DFT results

Sn<sub>5</sub>Ge<sub>5</sub>Si<sub>6</sub> (#156), Sb<sub>Ge</sub> (site 5 of 5), on 1 of 15 sublattice sites by DFT-HSE06 -> calculated largest energy gap near the Fermi level 0.320 eV, calculated energy separation between the highest filled and lowest empty states 0.000 eV, max. atomic spin moment m<sub>s</sub> 0.055 Bohr magnetons